Calculated properties

Crystal, Case, Theory, Remark, Energy relative to AbCaB CaBcA stacking [meV per unit cell], Interlayer gap Δz between the interfacial atomic planes [angstrom]
parallel bilayer of Bi2SeTe2 midway between AbCaB CaBcA and AbCaB AbCaB stacking, "atomic planes listed from the bottom, A/B/C for anions and a/b/c for cations", LDA, not checked against measurements, 65.54, 2.999